Formula & Space group & Method & Remark & Result \\
\hline
Ba3Pb2S7 & P21/c & r2SCAN+rVV10 & - & average volume per atom 29.4 Å^3/atom \\
In5Ge(100) & #65 & r2SCAN meta-GGA & - & vacuum work function 4.03 eV \\
BaSn2Bi & P4/mmm & r2SCAN+rVV10 & - & incompressibility 43 GPa \\
ordered Mg0.75Zn0.25Se & #121 & r2SCAN+rVV10 & - & ρ 3.75 g/cc; cohesive energy 3.53 eV atom⁻¹ \\
Ba4GeAs4 & #218 & r2SCAN+rVV10 & - & surface energy of the most stable (001) termination 0.523 J m⁻² \\
Sc2AsTe & #166 & r2SCAN+rVV10 & - & average volume per atom 22.7 Å^3/atom \\
RbBi4Cu3W8O32 & #2 & r2SCAN meta-GGA & - & shear elastic modulus 40 GPa; Young's modulus 102 GPa \\
Ni2PtB & #62 & r2SCAN meta-GGA & - & ρ 12.90 g/cc; energy relative to the most stable decomposition products -11 meV per atom; cohesive energy 5.56 eV atom⁻¹; D(EF) 0.54 per eV per atom \\
UPtSi & #12 & r2SCAN meta-GGA & - & magnetic moment 0.00 μB per atom \\
La3Sn4 & #63 & DFT (PBEsol) & - & magnetic moment 0.00 μB per atom \\
Ta2Se & C2/m & r2SCAN meta-GGA & - & formation energy per atom -0.48 eV atom⁻¹ \\
Ba4Hf3S10 & #139 & the Wannier-Mott model (on r2SCAN's masses and permittivity) & by the Wannier-Mott model & calculated exciton binding energy Eb accounted for in the optical band gap 0.05 eV \\